Computed values

HSE12s gives a (0 1 0)-oriented surface of SrPdNiGa<sub>5</sub> [Imm2, orthorhombic] (10.7 Å thick film) a density of states within about 0.2 eV of the Fermi level of 0.385 states/eV per atom.
hybrid DFT (HSE06) predicts that a (1 0 0)-oriented surface of CoPd<sub>3</sub>Ni<sub>4</sub> [I4/mmm, tetragonal] (7.4 Å thick film) (remark: doubtful: the cells may be in different spin or electronic states, so their differences needn't come from the stated change) has a density of states within about 0.2 eV of the Fermi level of 0.260 states/eV per atom, a spin polarisation near the Fermi level of -19.72 % and a largest spin moment on one atom of 2.389 μB.
EV93 gives the (110) surface of CaYAgAl [F-43m] (10.2 Å film) (remark: doubtful) a density of states within about 0.2 eV of the Fermi level of 0.672 states/eV per atom.
hybrid DFT (HSE06) predicts that a (110) surface slab of RuPtP (ca. 8 Å thick, outermost platinum exchanged for gold) has a density of states within about 0.2 eV of the Fermi level of 0.393 states/eV per atom.
HISS gives a (1 0 0)-oriented surface of NbW<sub>4</sub>Mo [Cmm2, orthorhombic] (9.5 Å thick film) a density of states within about 0.2 eV of the Fermi level of 0.514 states/eV per atom.
HSE12 predicts that a (110) surface slab of Ba<sub>2</sub>Zn (ca. 12 Å thick, outermost barium exchanged for hafnium) has a density of states within about 0.2 eV of the Fermi level of 0.545 states/eV per atom.
r2SCAN-L gives In<sub>2</sub>Al<sub>2</sub>N<sub>3</sub>P [P3m1, trigonal] a density of states within about 0.2 eV of the Fermi level of 0.142 states/eV per atom.
DFT-PBEsol predicts that a (0001) surface slab of NbAu<sub>4</sub> (thickness ≈ 12 Å, indexed as {111} in the underlying cubic cell) has a density of states within about 0.2 eV of the Fermi level of 0.496 states/eV per atom.
DFT (r2SCAN) gives a (010) surface slab of Co<sub>5</sub>NiGa<sub>6</sub> (thickness ≈ 12 Å, indexed as {110} in the underlying cubic cell) (remark: doubtful) a density of states within about 0.2 eV of the Fermi level of 0.397 states/eV per atom, a spin polarisation near the Fermi level of -5.17 % and a largest spin moment on one atom of 1.315 μB.
MS-B86bl gives Sc2SnN [P63/mmc] a density of states within about 0.2 eV of the Fermi level of 0.306 states/eV per atom.
DFT-PBEsol gives the (11-20) surface of LaYP2 [R-3m] (10.2 Å film) a density of states within about 0.2 eV of the Fermi level of 0.346 states/eV per atom.
DFT (LDA) gives a (100) surface slab of Au<sub>2</sub>Cu<sub>8</sub>Ge (thickness ≈ 13 Å, indices referred to the ordered cell, Ag substituted for the outermost Au) a density of states within about 0.2 eV of the Fermi level of 0.333 states/eV per atom.
v2-sregTM gives a (10-11)-oriented surface of Co<sub>2</sub>Sb<sub>3</sub> [R-3c, rhombohedral] (5.2 Å thick film) a density of states within about 0.2 eV of the Fermi level of 1.066 states/eV per atom.
HSE12s gives a (0 1 0)-oriented surface of WPt<sub>5</sub> [Cmmm, orthorhombic] (11.7 Å thick film) a density of states within about 0.2 eV of the Fermi level of 0.688 states/eV per atom.
AM05 predicts that a (110) surface slab of ZrNi<sub>2</sub>Ga (ca. 8 Å thick, outermost gallium exchanged for indium) has a density of states within about 0.2 eV of the Fermi level of 0.649 states/eV per atom.
DFT (r2SCAN) predicts that Sn<sub>2</sub>Si<sub>5</sub>C [Cm, monoclinic] has a density of states within about 0.2 eV of the Fermi level of 0.030 states/eV per atom.
DFT-PBEsol predicts that a (110) film of Y3Zn2Ga (about 8 Å thick) has a density of states within about 0.2 eV of the Fermi level of 0.784 states/eV per atom.
hybrid DFT (HSE06) predicts that a (1 0 0)-oriented surface of LaIrPtSi<sub>2</sub> [P4/nmm, tetragonal] (4.2 Å thick film) has a density of states within about 0.2 eV of the Fermi level of 0.525 states/eV per atom.
DFT-PBEsol gives Heusler ScPd<sub>2</sub>In [Fm-3m, cubic] a density of states within about 0.2 eV of the Fermi level of 0.493 states/eV per atom and a mean Fermi velocity of 6.401 10⁵ m/s.
r2SCAN+D3(BJ)-ATM predicts that a (0 0 1)-oriented surface of LaAuZn<sub>2</sub> [Cmcm, orthorhombic] (13.5 Å thick film) has a density of states within about 0.2 eV of the Fermi level of 0.663 states/eV per atom.
hybrid DFT (HSE06) predicts that the (001) surface of NiBiSe [P213] (12.3 Å film) has a density of states within about 0.2 eV of the Fermi level of 0.318 states/eV per atom.
r2SCAN+SOC gives a (1 1 1)-oriented surface of Pd<sub>6</sub>Ag<sub>2</sub>B [Fm-3m, cubic] (4.6 Å thick film) (remark: doubtful) a density of states within about 0.2 eV of the Fermi level of 0.475 states/eV per atom.
DFT (r2SCAN) predicts that a (0 0 1)-oriented surface of Y<sub>5</sub>InTe<sub>4</sub> [I4/m, tetragonal] (9.1 Å thick film) has a density of states within about 0.2 eV of the Fermi level of 0.374 states/eV per atom.
r2SCAN+D3(BJ) predicts that a (1 0 0)-oriented surface of YAu<sub>2</sub>Al<sub>2</sub> [I4/mmm, tetragonal] (4.1 Å thick film) has a density of states within about 0.2 eV of the Fermi level of 1.006 states/eV per atom.
r2SCAN+SOC gives a (11-20)-oriented surface of BaAgZn<sub>2</sub> [R-3m, rhombohedral] (9.0 Å thick film) a density of states within about 0.2 eV of the Fermi level of 0.614 states/eV per atom.
MS0 predicts that Tl2WCl4Br2 [C2/m] has a density of states within about 0.2 eV of the Fermi level of 1.114 states/eV per atom.
BEEF-vdW gives Ag2Cu7 [P-31m] a density of states within about 0.2 eV of the Fermi level of 0.273 states/eV per atom.
rMS-RPBEl gives a (10-11)-oriented surface of Nb<sub>2</sub>Mo<sub>3</sub> [R-3m, rhombohedral] (11.2 Å thick film) a density of states within about 0.2 eV of the Fermi level of 0.799 states/eV per atom.
DFT (r2SCAN) gives a (0 0 1)-oriented surface of LaAlGe<sub>2</sub> [Cmcm, orthorhombic] (7.1 Å thick film) (remark: doubtful) a density of states within about 0.2 eV of the Fermi level of 0.360 states/eV per atom.
DFT (r2SCAN) gives a (0001)-oriented surface of Pt<sub>2</sub>Cu [P6<sub>3</sub>/mmc, hexagonal] (13.2 Å thick film) (remark: doubtful) a density of states within about 0.2 eV of the Fermi level of 0.939 states/eV per atom.
BEEF-vdW gives TaB2 [I41/amd] a density of states within about 0.2 eV of the Fermi level of 0.304 states/eV per atom.
HISS gives the (010) surface of Hf3Mo2Pd [Cmmm] (13.7 Å film) a density of states within about 0.2 eV of the Fermi level of 0.642 states/eV per atom.